First-principles data

tetragonal La$_2$Cu$_3$ZnSn$_4$ (P$\bar{4}$m2, tetragonal), biaxially strained by +0.75% in the (001) plane by GGA-PBEsol => near-Fermi-level density of states (DOS, window half-width ≈ 0.2 eV) 0.276 states/eV per atom, strain energy 0.813 meV/atom, average in-plane normal stress (+ tensile, − compressive) 0.859 GPa
orthorhombic CaCu$_2$SiSe$_3$Te (Amm2, orthorhombic), 41% unlike-species pairs, Cm ordering by GGA-PBEsol => volume per atom 23.7 Å3/atom
tetragonal Ti$_2$Fe$_2$Ir$_2$SnAl (P$\bar{4}$m2, tetragonal), uniaxially strained by -2% along [110] by r²SCAN => net spin moment 0.13 Bohr magnetons per atom
HfTi2PdNi3P4 (Pm), at 4 GPa by SCAN => near-Fermi-level density of states (DOS, window half-width ≈ 0.4 eV) 0.326 states/eV per atom
YPd2Tl3 (P6/mmm) by rev-vdW-DF2 => near-Fermi-level density of states (DOS, window half-width ≈ 0.2 eV) 0.500 states/eV per atom
trigonal ZrTeSe (P$\bar{3}$m1, trigonal), using the PdTeSe cell parameters by HSE06+D3(BJ) => near-Fermi-level density of states (DOS, window half-width ≈ 0.4 eV) 0.260 states/eV per atom
tetragonal AgCu$_2$TiSe$_4$ (I$\bar{4}$2m, tetragonal) by SevenNet-l3i5 (machine-learned potential) => bulk modulus B 55 GPa
Sc5Cu4Al (P4/mmm) by LDA (remark: doubtful: it includes the strain energy of another functional's geometry) => formation energy from the elements -0.29 eV/atom
In5GaAs3Sb3 (Pmm2), -0.75% biaxial strain in the (100) plane by PET-OMat-S (machine-learned potential) => strain energy 0.935 meV/atom, average in-plane normal stress (+ tensile, − compressive) -0.630 GPa
rhombohedral ordered Mg$_{0.6}$Hg$_{0.2}$Zn$_{0.2}$S (R3m, rhombohedral), biaxially strained by +1.5% in the (11$\bar{2}$0) plane by GGA-PBEsol => volume per atom 22.8 Å3/atom
Ru2Co2Ni (I4mm) by PET-OMat-S (machine-learned potential) => polycrystalline shear modulus in the Voigt-Reuss-Hill approximation 121.1 GPa, E$_{Hill}$ 302.5 GPa, single-crystal elastic constant C11 374.3 GPa, single-crystal elastic constant C12 79.61 GPa, single-crystal elastic constant C13 153.5 GPa, single-crystal elastic constant C33 282.8 GPa
tetragonal ScPt$_5$Sb (P4/mmm, tetragonal) by GGA-PBEsol => near-Fermi-level density of states (DOS, window half-width ≈ 0.2 eV) 0.174 states/eV per atom